First-principles data

compound & space group & case & method & result \\
\hline
Ba2AlTaO6 & Fm-3m & started as R-3 & GGA-PBEsol & total energy with respect to the Fm-3m structure 0.01 meV atom⁻¹; Poisson's ratio (Voigt–Reuss–Hill average) 0.252; v_L (polycrystal) 6.407 km s⁻¹; shear sound speed (polycrystalline) 3.691 km s⁻¹; Debye temperature Θ_D from the average sound velocity 525.6 K \\
Na2S & #62 & - & GGA-PBEsol & total energy with respect to the Fm-3m structure 29.69 meV atom⁻¹ \\
ZrS2 & #137 & - & GFN1-xTB (tight binding) & total energy with respect to the Fm-3m structure -31.32 meV atom⁻¹ \\